We ran HSE06 on r2SCAN geometries on an O atom (bonded to 2 Ga and 1 Zn; 2.32 Å from the defect) at an O vacancy with one H 3.5 Å away (charge -1; as H on metal; the missing O was bonded to 3 In and 1 Ga; the metals nearest to the vacant site are In at 1.6 Å, In at 1.8 Å, In at 2.2 Å, Zn at 3.5 Å and Ga at 3.6 Å) in InGaZnO4 in the amorphous phase (remark: such values missed their lab check; a learned potential made the glass; metals trap two of the electrons, and in HSE06 such forms are almost never as stable as charge +1) and found that its C_Q (e²qQ/h) of ¹⁷O is 5.79 MHz.